Q: What does DFT-r2SCAN give for iron at an interstitial site in diamond cubic Si (net spin 3 μB at charge +1 and 2 μB at charge 0) (remark: this level is far from its measurements; this method missed its lab check)?
A: The transition level ε(+/0) measured from the VBM is 0.14 eV and the transition level ε(+/0) measured down from the CBM is 0.63 eV.
When Si (Fd-3m) is measured, the defect level above the valence band is 0.38 eV (for Fe, donor (0/+), interstitial) and the defect level below the conduction band is 0.78873 eV (single crystal, for Fe, donor, neutral interstitial Fe, 0/+, lowest of three series (Fe+ core in ground level), transmission and photothermal ionization).

Task: estimate the DFT-HSE06 result for vanadium (V, which isn't a vacancy) on Zr's site in monoclinic ZrO2 in P21/c (remark: less sure for a partly filled d or f shell; the host's gap may be too narrow; this method missed its lab check).
Answer: transition level ε(+/0) measured from the VBM 1.86 eV, transition level ε(+/0) measured down from the CBM 3.40 eV, transition level ε(0/-) measured from the VBM 2.48 eV, transition level ε(0/-) measured down from the CBM 2.79 eV, transition level ε(-/2-) measured from the VBM 4.53 eV and transition level ε(-/2-) measured down from the CBM 0.74 eV

Task: estimate the DFT-HSE06 result for interstitial Ag in cubic Y2O3 in Ia-3 (remark: a lower state may be missing; the carriers may be the host's own; less sure for a partly filled d or f shell; the host's gap may be too narrow; this method missed its lab check).
Answer: transition level ε(2+/+) measured from the VBM 0.86 eV and transition level ε(2+/+) measured down from the CBM 4.79 eV

Q: What does r2SCAN with HSE06 band edges give for a boron substitutional on oxygen in bromellite (BeO) (remark: may be too deep; the host's gap may be too narrow)?
A: The transition level ε(0/-) measured from the VBM is 5.55 eV and the transition level ε(0/-) measured down from the CBM is 4.02 eV.

Task: estimate the DFT-HSE06 result for a palladium substitutional on silicon in ordered Ge0.25Si0.75 in P-4m2, #115 (an ordered alloy, on the 1c site with 4 Si neighbours at a mean 2.36 Å) (remark: less sure for a partly filled d or f shell; this method missed its lab check).
Answer: transition level ε(+/0) measured from the VBM 0.21 eV, transition level ε(+/0) measured down from the CBM 0.72 eV, transition level ε(0/-) measured from the VBM 0.66 eV and transition level ε(0/-) measured down from the CBM 0.26 eV

Task: estimate the r2SCAN+rVV10 with HSE06 band edges result for interstitial Mg in 3R-MoS2 in R3m (remark: a lower state may be missing).
Answer: transition level ε(2+/+) measured from the VBM 1.13 eV and transition level ε(2+/+) measured down from the CBM 0.30 eV

Task: estimate the DD-RSH-CAM result for a fluorine substitutional on antimony in zinc-blende InSb (remark: an unsure finite-size correction; a charge may not be stable; spin-orbit coupling matters here, and is left out; this method missed its lab check).
Answer: transition level ε(2+/0) measured from the VBM 0.11 eV and transition level ε(2+/0) measured down from the CBM 0.32 eV

Task: estimate the DFT-r2SCAN result for substitutional sulfur in cubic diamond (C) (in its lowest form at each charge).
Answer: transition level ε(2+/+) measured from the VBM 1.86 eV, d(E_T − E_V)/dp, +2/+1 level 3 meV/GPa and pressure derivative of the (+2/+1) level depth below the conduction-band minimum 3 meV/GPa

Q: What does DD-RSH-CAM give for a calcium substitutional on silicon in Si2ON2 in Cmc2_1, #36 (remark: the host's gap may be too wide)?
A: The transition level ε(-/2-) measured from the VBM is 3.41 eV and the transition level ε(-/2-) measured down from the CBM is 4.70 eV.

Task: estimate the HSE06 + a hydrogenic model with r2SCAN's band mass result for a hydrogen substitutional on oxygen in alpha-SnO (remark: an unsure finite-size correction; this method missed its lab check).
Answer: transition level ε(+/0) measured from the VBM 0.33 eV and transition level ε(+/0) measured down from the CBM 0.01 eV

Q: What does DD-r2SCAN give for a potassium substitutional on gallium in wurtzite GaN (net spin 1 μB at charge -1 and 0 μB at charge -2)?
A: The transition level ε(-/2-) measured from the VBM is 1.89 eV and the transition level ε(-/2-) measured down from the CBM is 1.80 eV.

Task: estimate the dielectric-dependent range-separated hybrid r2SCAN result for O on Te's site beside a vacancy of Te across the layer in free-standing monolayer 2H-MoTe2 (remark: such values missed their lab check).
Answer: transition level ε(2+/+) measured from the VBM -0.07 eV, transition level ε(2+/+) measured down from the CBM 1.97 eV, ε(+2/+1) vs. vacuum -5.47 eV, transition level ε(+/0) measured from the VBM 0.12 eV, transition level ε(+/0) measured down from the CBM 1.78 eV and ε(+1/0) vs. vacuum -5.28 eV

Task: estimate the dielectric-dependent range-separated hybrid r2SCAN result for Ti on an outer site of S in free-standing monolayer TiS3 (remark: such values missed their lab check).
Answer: transition level ε(2+/+) measured from the VBM 0.20 eV, transition level ε(2+/+) measured down from the CBM 1.31 eV, ε(+2/+1) vs. vacuum -5.83 eV, transition level ε(+/0) measured from the VBM 0.77 eV, transition level ε(+/0) measured down from the CBM 0.73 eV and ε(+1/0) vs. vacuum -5.25 eV

Task: estimate the DFT-HSE06 result for a nitrogen–vacancy defect pair (N(P)–Vac(P)) in zinc-blende GaP in F-43m, #216 (in its lowest form at each charge) (remark: not checked against measurements).
Answer: transition level ε(+/-) measured from the VBM 1.12 eV, d(E_T − E_V)/dp, +1/-1 level -42 meV/GPa and pressure derivative of the (+1/-1) level depth below the conduction-band minimum 22 meV/GPa

Task: estimate the DD-r2SCAN result for arsenic on the indium site in CuAu-I ordered In0.5Ga0.5As in P-4m2, #115 (an ordered alloy, in its lowest form at each charge) (remark: not checked against measurements).
Answer: transition level ε(2+/+) measured from the VBM 0.32 eV, d(E_T − E_V)/dp, +2/+1 level 6 meV/GPa and pressure derivative of the (+2/+1) level depth below the conduction-band minimum 94 meV/GPa

Task: estimate the dielectric-dependent range-separated hybrid r2SCAN result for Cu on Hf's site in free-standing monolayer 1T-HfS2 (remark: such values missed their lab check).
Answer: transition level ε(-/2-) measured from the VBM 1.86 eV, transition level ε(-/2-) measured down from the CBM 1.19 eV and ε(-1/-2) vs. vacuum -5.63 eV

Q: What does DFT-HSE06 give for germanium–nitrogen-vacancy complex, with germanium on the boron sublattice, in a free-standing hexagonal BN monolayer (remark: such values missed their lab check)?
A: The transition level ε(2+/+) measured from the VBM is -1.10 eV, the ε(+2/+1) vs. vacuum is -7.67 eV, the transition level ε(+/0) measured from the VBM is 0.81 eV, the ε(+1/0) vs. vacuum is -5.76 eV, the transition level ε(0/-) measured from the VBM is 4.84 eV and the ε(0/-1) vs. vacuum is -1.73 eV.

Task: estimate the r2SCAN+rVV10 with HSE06 band edges result for F on P's site in In4AsP3 in P-43m (an ordered alloy).
Answer: transition level ε(2+/0) measured from the VBM 0.42 eV and transition level ε(2+/0) measured down from the CBM 0.73 eV

Task: estimate the r2SCAN+rVV10 on r2SCAN geometries result for an extra Li atom in amorphous Zr2Al2O7 (mean over cells' lowest sites) (remark: not checked against measurements; a learned potential made the glass; charge or spin leaves the guest in some cells).
Answer: transition level ε(+/0) measured from the VBM 3.54 eV

Q: What does r2SCAN+rVV10 + SOC give for lead atom replacing sulfur in a free-standing 2H-WS2 monolayer (remark: such values missed their lab check)?
A: The transition level ε(0/-) measured from the VBM is 1.24 eV, the transition level ε(0/-) measured down from the CBM is 0.47 eV, the ε(0/-1) vs. vacuum is -4.48 eV, the transition level ε(-/2-) measured from the VBM is 2.32 eV, the transition level ε(-/2-) measured down from the CBM is -0.61 eV and the ε(-1/-2) vs. vacuum is -3.40 eV.

Task: estimate the r2SCAN with HSE06 band edges result for a boron substitutional on carbon in 4H-SiC (on the 2a site with 4 Si neighbours at a mean 1.89 Å) (remark: the host's gap may be too narrow; this method missed its lab check).
Answer: transition level ε(0/-) measured from the VBM 0.85 eV and transition level ε(0/-) measured down from the CBM 2.29 eV
In the lab, SiC (4H, P63mc) shows a defect level above the valence band of 0.35 eV (for B, acceptor, shallow level) and a defect level above the valence band of 285 meV (for B, shallow acceptor).

Q: What does DD-RSH-CAM give for a gallium substitutional on aluminum in MgAl2O4 spinel in Fd-3m, #227 (remark: the host's gap may be too wide)?
A: The transition level ε(0/2-) measured from the VBM is 8.65 eV and the transition level ε(0/2-) measured down from the CBM is 0.58 eV.

Q: What does DFT-HSE06 give for an arsenic substitutional on silicon in alpha-quartz SiO2 (remark: the host's gap may be too narrow; this method missed its lab check)?
A: The transition level ε(+/-) measured from the VBM is 4.37 eV and the transition level ε(+/-) measured down from the CBM is 3.46 eV.

Q: What does G₀W₀@r2SCAN + r2SCAN relaxation energies give for a sulfur substitutional on fluorine in CaF2 in Fm-3m, #225 (remark: an unsure finite-size correction; the carriers may be the host's own; a charge may not be stable; the host's gap may be too narrow; not converged with the cell's size; not checked against measurements)?
A: The transition level ε(5+/3+) measured from the VBM is 1.99 eV.